Calculated properties

compound & space group & functional & result \\
\hline
orthorhombic NdMg$_2$Ni(010) surface & Cmcm & RPBE & H adsorption energy (RPBE) -0.50 eV \\
monoclinic LiMgCl$_3$ & C2/m & r²SCAN+rVV10 & mass per unit volume 2.18 g/cm³; energy above the convex hull of competing phases 20 meV/atom; cohesion energy 3.64 eV atom⁻¹ \\
ZnAl & P63/mmc & r2SCAN & mass per unit volume 5.06 g/cm³; energy above the convex hull of competing phases 24 meV/atom; cohesion energy 2.51 eV atom⁻¹; electronic density of states at the Fermi level N(E$_F$) 0.31 per eV per atom \\
cubic Mg$_8$Os$_3$SnH$_{18}$ & Pm-3m & r2SCAN & volume 9.8 Å3/atom \\